First-principles data

When Hg on Si's site in beta-Si3N4 (space group P63/m) (charge -3, spin 1/2, about Cs symmetry, nucleus: Hg with 3 N at 2.21 to 2.42 Å, part of the defect and with the most spin) is calculated with PBEsol on HSE06 geometries (remark: this charge is never the stable one; the isotropic part lacks core polarization), the ¹⁹⁹Hg isotropic hyperfine coupling constant A_iso is 18795 MHz and the anisotropic ¹⁹⁹Hg hyperfine constant b (A∥ = a + 2b) is 115 MHz.
When gaseous RhMeCl (name: chloro(methyl)rhodium) is calculated with G0W0@ωB97X-D3(BJ)//ωB97X-D3(BJ) (remark: not checked against measurements), the ionisation energy of occupied level 1, counted from the highest, degenerate levels grouped is 9.0 eV, the ionisation energy of occupied level 2, counted from the highest, degenerate levels grouped is 9.2 eV, the ionisation energy of occupied level 3, counted from the highest, degenerate levels grouped is 9.3 eV, the ionisation energy of occupied level 4, counted from the highest, degenerate levels grouped is 9.4 eV, the ionisation energy of occupied level 5, counted from the highest, degenerate levels grouped is 9.9 eV and the ionisation energy of occupied level 6, counted from the highest, degenerate levels grouped is 9.9 eV.
When Br-atom loss on electron ionization of gaseous MnBr(CO)3 (products: Mn(CO)3⁺ + Br + 2 e⁻) is calculated with CCSD(T)//ωB97X-D3(BJ) (remark: not checked against measurements; some of this molecule's thresholds have a large triples correction), the thermochemical threshold at 0 K is 10.53 eV.
We ran DFT (r2SCAN) on the recoil ejection of HCl from the surface of HCl-modified monoclinic HfO2(-111) (10.7 HCl/nm², starting from the bare surface) (kick to the intact HCl along the outward normal, no covalent anchoring, Cl sitting 2.95 Å lower than the highest atom, cell area 1.31 nm², 0 K) and found that its pre-kick Cl-H bond length in the group is 1.30 Å, its H-Cl distance at its nearest contact with the surface (before the kick) is 2.33 Å, its Σq_Bader of the group before the kick is -0.02 e and its initial Bader charge of the Cl recoil atom is -0.41 e.
We ran r2SCAN ΔSCF on HSE06 geometries on an N atom (bonded to 3 Si at 1.74 to 1.78 Å; 4.3 Å from the defect's centre; 4.5 Å into the amorphous Si3N4 from the interface) at an N vacancy (charge +1; 1.6 Å into the amorphous Si3N4 from the interface) in a stack of Si3N4 on Si(001) (remark: atoms' shifts narrowly missed their lab check; one small model of the interface) and found that its ΔBE(N 1s) vs. the interior mean of defect-free amorphous Si3N4 is 0.34 eV.
When W(i) in luzonite Ga3AlAs4 (space group P-43m, No. 215) (chemically ordered alloy, elemental reservoirs (Δμ_i = 0 for all species)) is calculated with hybrid DFT (HSE06) (remark: a lower state may be missing; a hybrid suits this metal reservoir poorly; not checked against measurements), the defect formation enthalpy with the Fermi energy at midgap is 4.72 eV, the lowest-formation-energy charge state at midgap is 1 e, the formation energy in the +3 charge state with the Fermi level at the valence band maximum is 3.40 eV, the formation energy in the +2 charge state with the Fermi level at the valence band maximum is 3.41 eV, the formation energy in the +1 charge state with the Fermi level at the valence band maximum is 3.89 eV and the formation energy in the 0 charge state with the Fermi level at the valence band maximum is 4.84 eV.
When In-site-doped InSb (F-43m) with 4.5×10²⁰ Pb atoms per cm³ (3.12% of that sublattice) (periodically repeated neutral impurity, at the pure host's r2SCAN+rVV10 lattice constants, SOC not included) is calculated with TASK on r2SCAN geometries (remark: not checked against measurements; its carriers are neither clearly free nor bound; the conduction band edge is ill-defined), the shift ΔE of the lowest CBM-derived majority-spin level upon doping is -0.319 eV, the spectral weight of the lowest CBM-derived majority-spin level is 60 %, the ΔE on doping (2nd-lowest sublevel of the split CB edge, majority spin) is 0.255 eV and the share of spectral weight in the second-lowest sublevel of the split CBM, majority spin is 37 %.
When a single Nb adatom on bare NiAl(110) is calculated with transition-state theory on rev-vdW-DF2 with r2SCAN+rVV10's prefactor (remark: the same calculation in r2SCAN+rVV10 missed its lab check on barriers), the k_hop,2 per path, second-easiest direction (T = 25 °C) is 0.0018 s⁻¹, the k_hop,2 per path, second-easiest direction (T = 100 °C) is 2.3 s⁻¹, the k_hop,2 per path, second-easiest direction (T = 250 °C) is 8100 s⁻¹ and the k_hop,2 per path, second-easiest direction (T = 400 °C) is 760000 s⁻¹.
We ran HSE06 on r2SCAN geometries on an O atom (bonded to 3 In and 1 Zn; 2.71 Å from the defect) at an O vacancy holding one H (charge +1; as H on metal; the missing O was bonded to 3 In; nearest metals In at 2.0 Å, In at 2.3 Å, In at 2.3 Å, Zn at 3.0 Å and In at 3.4 Å) in amorphous In-Zn oxide (In:Zn = 5:1) (remark: such values missed their lab check; a learned potential made the glass) and found that its oxygen-17 quadrupolar coupling C_Q is -1.09 MHz.
When the Al(Si)-Ge(Si) associate in α-quartz silica (total spin moment of 2 μB in the +1 charge state and 1 μB in the 0 charge state, with a metastable structure in the +1 charge state) is calculated with DD-r2SCAN + one-dimensional multiphonon theory with HSE06 coupling (remark: the pair isn't bound at some charges; from an extrapolated curve; near or past the s-wave limit, so it only shows fast capture; such values missed their lab check badly, and real capture can be far faster), the σ_p(T = 300 K) for direct multiphonon capture of a hole at a defect of charge 0 is 1.9e-14 cm².
When the gas-phase abstraction reaction between V(N(CH3)2)4 and OH producing V(CH3NCH2)(N(CH3)2)3 plus H2O is calculated with ωB97X-D3(BJ), the length of the reacting C–H bond in the first reactant is 1.10 Å, the MBO(C–H) for the reacting bond in the first reactant is 0.94, the Hirshfeld charge of V in the first reactant is 0.43 e and the Hirshfeld partial charge on C at the reaction center of the first reactant is -0.07 e.
We ran PBEsol ΔSCF on r2SCAN+rVV10 geometries on an N atom (bonded to 2 C and Si, and to Mo of the surface) of intact adsorbed SiH3(NMe2) on adsorbate-free Mo(110) (adsorbed at a surface density of 0.89 × 10¹⁴ per cm²) (remark: not checked against measurements; at best metastable, as a reacted form is lower) and found that its core-level N 1s binding-energy shift (relative to N bonded to 2 C and Si in gaseous SiH3(NMe2), after adding the adsorbate-free surface's work function) is -0.77 eV.
We ran HSE06 on r2SCAN+rVV10 geometries on wurtzite GaN with In on 16.7% of the cation sites ((0001) film at -1% biaxial strain, one quasi-random Ga40In8N48 cell, lowest unconstrained path found for polarization reversal in 48 formula units) (remark: not checked against measurements) and found that its energy barrier to polarisation reversal, ΔE_b is 114.6 meV per formula unit.
When the reaction Ni(dmap)* + H* → Ni* + Hdmap* on Ni/Si-terminated NiSi(010) (axes b < a < c) (Hdmap: 1-dimethylamino-2-propanol, dmap: 1-dimethylamino-2-propoxide) is calculated with RPBE//rev-vdW-DF2 (remark: this method puts whole depositions too far uphill), the reaction energy at infinite separation of the adsorbed species is 1.52 eV.
When an O atom (neighbours In at 2.05 Å (which has 5 O), In at 2.09 Å (5 O), In at 2.21 Å (6 O)) in amorphous oxide of In and Zn in the atomic ratio 1:1 (pristine, quenched model 7, 1 eV broadening, energies calibrated against the measured ZnO peak) is calculated with LAK with a full core hole on r2SCAN geometries (remark: such values missed their lab check; a learned potential made the glass), the oxygen K-edge XAS onset (0.25 Mb cross-section threshold) is 530.89 eV, the O K-edge absorption centroid position in the 528–548 eV window is 538.24 eV, the E_peak (O K-edge XAS, peak 1 of 4) is 533.7 eV, the O K-edge NEXAFS peak energy (2nd peak out of 4) is 536.7 eV, the O K-edge photoabsorption peak location (no. 3 of 4) is 538.9 eV and the location of the 4th of 4 maxima in the O K-edge absorption cross-section is 545.2 eV.
We ran LAK on r2SCAN geometries on InN:Sn (P6₃mc) with [Sn] = 4.5×10²⁰ cm⁻³ (1.39% of In sites) (periodic charge-neutral doping, pristine r2SCAN lattice constants, SOC not included) (remark: not checked against measurements) and found that its electron–dopant scattering potential (rms matrix element × cell volume) for states 0.37 Å⁻¹ apart and 0.90 eV from the band edge is 43 eV Å³.
We ran HISS on Sb(Si) in disilicon dinitride oxide (Si2N2O) (space group Cmc2_1, No. 36) (total spin moment of 1 μB in the -2 charge state and 0 μB in the -3 charge state, with a metastable structure in the -2 charge state) (remark: one charge is never the lowest (negative U); the same atoms are lower as another defect; this method missed its lab check) and found that its ε(3-/2-) − E_v is 5.81 eV and its E_c − ε(3-/2-) is 1.62 eV.
When P(Si) in zirconium silicate (ZrSiO4) (space group I4_1/amd, No. 141) (total spin moment of 1 μB in the -2 charge state and 0 μB in the -3 charge state, with a metastable structure in the -2 charge state) is calculated with DFT (r2SCAN) (remark: it has rearranged away from the named sites; one charge is never the lowest (negative U); such barriers missed their lab check, and real ones can be far lower), the electron capture barrier E_b (classical, CCD, initial charge state q = -2) is 0.04 eV, the Marcus barrier for conduction-band electron capture by the -2 charge state is 0.02 eV and the Marcus-theory energy barrier to hole capture, initial charge -3 is 1.39 eV.
We ran DFT (r2SCAN) on the 12 O atoms (those within 4 Å of the defect) at an O vacancy (charge 0; the missing O was bonded to 1 In and 2 Ga; nearest metals Ga at 1.8 Å, In at 1.8 Å, Ga at 2.8 Å, Ga at 3.3 Å and Zn at 3.3 Å) in amorphous In-Ga-Zn oxide (In:Ga:Zn = 1:3:2) (remark: not checked against measurements; a learned potential made the glass) and found that its average initial-state O 1s core-level binding energy shift relative to the same atoms in the defect-free structure is -0.30 eV.
We ran r2SCAN on r2SCAN+rVV10 geometries on a W atom (in C12H30N4W; bonded to 4 N, and to N of the surface) of reacted W(NtBu)2(NMe2)2 (split into C10H24N3W (on N and Ta) and C2H6N (on Ta)) on distorted cubic TaN(100) without adsorbates (adsorbed at a surface density of 0.65 × 10¹⁴ per cm²) (remark: the thin slab distorts; the surface is metastable, as it has a lower form; other products may be lower) and found that its ground-state Bader charge of W is 1.60 e, its Q_Bader of W (final state, incl. core-hole charge) is 1.24 e and its Bader electrons gained by the adsorbate upon core-hole creation (overestimates the charge transfer) is 1.07.
When the reaction Al(CH3)2(Cp)* → Al(CH3)(Cp)* + CH3* on Al/Cu-terminated η2-CuAl(001) (axes b < c < a) is calculated with rev-vdW-DF2 (remark: this method missed its lab check), the barrier height from the adsorbed reactant to the transition state is 0.08 eV and the apparent activation barrier, referenced to the gas-phase reactant is -1.46 eV.
We ran DFT (r2SCAN) on interstitial H near the a-La2O3/a-SiO2 interface (5.5 Å from interface 1 in a-La2O3, coordinated by 1 La and 1 O in the +2 charge state and by 4 La in the -1 charge state) (remark: one site in one model; shallow levels aren't counted; includes a wider rearrangement of the stack; its depth differs with its charge) and found that its equilibrium charge state for E_F = E_VBM of a-La2O3 is 1 e and its stable charge state at the CBM of amorphous La2O3 is -1 e.
We ran r2SCAN+rVV10 on an N atom (in NH2; bonded to 2 H, and to Ga of the surface; accepting an H bond from O) of the adsorbed product of the step OH* + NH3 → NH2* + H2O on hydroxylated β-Ga2O3(010) surface with 5.8 terminal and 5.8 bridging OH groups per nm² (adsorbed at a surface density of 0.73 × 10¹⁴ per cm²) (remark: the product may have lower forms) and found that its r(N-H) is 1.01 Å, its N–Ga(surf) bond length is 1.91 Å, its length of the hydrogen bond accepted from oxygen, measured between H and the acceptor is 1.64 Å and its vertical position with respect to the top non-H surface atom prior to adsorption is -0.4 Å.
When an In atom (neighbours O at 2.07, 2.17, 2.40, 2.42 and 2.55 Å; H at 1.73 Å; nearest metal Zn at 3.21 Å; 1.73 Å from the defect) at an O vacancy holding two H (charge 0; as two H on metals; the missing O was bonded to 2 In and 2 Zn; nearest metals Zn at 1.8 Å, In at 2.2 Å, In at 2.4 Å, Zn at 2.6 Å and Ga at 3.3 Å) in a-In–Ga–Zn–O with cation ratio In:Ga:Zn = 1:1:2 is calculated with DFT (r2SCAN) (remark: such values missed their lab check, which had only other elements; a learned potential made the glass), the ¹¹⁵In NMR quadrupolar coupling parameter C_Q is -506 MHz and the EFG asymmetry parameter η is 0.47.
We ran rev-vdW-DF2 on the reaction N2H4* → 2 NH2* on Ru(0001) precovered with 9.8 CO per nm² (1.02 nm² cell) and found that its length of the breaking N-N bond at the TS is 2.15 Å, its ν_imag of the transition state (magnitude, slab frozen) is 243 cm⁻¹, its transition-state net Bader charge of the adsorbate is -0.09 e and its ΔZPE‡ (forward) is -0.16 eV.
When a Ga atom (bonded to 4 O; 3.97 Å from the defect) at an O vacancy holding one H (charge +1; as H on metal; the missing O was bonded to 2 Ga and 1 Zn; nearest metals Zn at 1.9 Å, Ga at 2.0 Å, Ga at 3.1 Å, Zn at 3.3 Å and Zn at 3.5 Å) in amorphous oxide of Ga and Zn in the atomic ratio 1:1 is calculated with DFT (r2SCAN) (remark: not checked against measurements; a learned potential made the glass; without the cell's charged background, about 0.2 eV higher per unit of positive charge; with the core hole its sign may differ), the initial-state chemical shift of the Ga 1s binding energy from its mean in the defect-free film is -0.36 eV and the change in the atom's initial-state Ga 1s binding energy on introducing the defect is 0.14 eV.
When an O atom (bonded to 1 In, 1 Ga and 2 Zn; 2.91 Å from the defect) at an O vacancy (charge 0; the missing O was bonded to 2 Ga and 1 Zn; nearest metals Ga at 0.9 Å, Ga at 2.0 Å, Zn at 2.2 Å, Zn at 2.9 Å and Ga at 3.2 Å) in a-In–Ga–Zn–O with cation ratio In:Ga:Zn = 2:3:1 is calculated with DFT (r2SCAN) (remark: such values missed their lab check; a learned potential made the glass; includes a lasting rearrangement of the glass), the oxygen-17 quadrupolar coupling C_Q is 2.87 MHz and the EFG asymmetry parameter η is 0.76.
When the decomposition of adsorbed Ni(cyclo[CCHCHCHCH])(NO) to adsorbed Ni(NO) and adsorbed cyclo[CCHCHCHCH] on the aluminum-terminated (10-11) surface of Ni2Al3 is calculated with rev-vdW-DF2 (remark: this method puts whole depositions too far uphill; a ligand is bound by another atom than usual), the reaction energy at infinite separation of the adsorbed species is -0.47 eV.
We ran harmonic transition-state theory on optB88-vdW//rev-vdW-DF2 on the reaction Ru(PF3)2* → Ru(PF3)* + PF3* on Ru/Si-terminated CsCl-type RuSi(110) precovered with 6.2 P per nm² (slab cell with a surface area of 0.97 nm²) (remark: the same calculation in rev-vdW-DF2 missed its lab check on clean surfaces' barriers; the surface itself rearranges; the layer rearranges into a higher form than its reference, and a lower one may exist) and found that its 200 °C forward rate constant, log10(k/s⁻¹) is 1.7, its 300 °C forward rate constant, log10(k/s⁻¹) is 3.8, its 400 °C forward rate constant, log10(k/s⁻¹) is 5.3 and its log10 of the site-normalized backward rate constant in s⁻¹ at unit coverages, 300 °C is 6.3.
We ran DD-PBE0 on HSE06 geometries on Cu on Ga's site in zinc-blende GaP (space group F-43m) (charge -1, spin 1/2, about C1 symmetry, nucleus: Cu with 4 P at 2.29 to 2.30 Å, part of the defect and with the most spin) (remark: not checked against measurements; rough, as it's sensitive to the k-mesh) and found that its ⁶³Cu quadrupole coupling constant C_Q is -45.6 MHz.
When 1.4×10²¹ cm⁻³ Sn-doped InAlP2 (P-4m2 host, Al-site dopant fraction 12.5%) (ordered alloy, neutral dopants in a periodic supercell, undoped r2SCAN lattice parameters, without SOC) is calculated with HSE06 on r2SCAN geometries (remark: not checked against measurements; its carriers are neither clearly free nor bound), the energy of the conduction valley at 0.21 along Γ→Z above the CBM, undoped host is 0.135 eV, the change upon doping in the energy offset from the CBM of the conduction valley at fractional position 0.21 on the path from Γ to Z is -0.052 eV, the energy of the conduction valley at R relative to the band edge in the undoped host is 0.323 eV and the change upon doping in the energy offset of the R conduction valley from the CBM is 0.046 eV.
We ran optB88-vdW//rev-vdW-DF2 on MoBr4 adsorbed on Si-terminated Mo3Si(110) precovered with 7.4 Cl per nm² (1.35 nm² cell) (remark: the same calculation in rev-vdW-DF2 missed its lab check on clean surfaces; the layer rearranges into a higher form than its reference, and a lower one may exist; it may split as it lands; it binds differently on the clean surface) and found that its coverage-induced change in adsorption energy from the clean surface (positive if weaker) is 2.49 eV.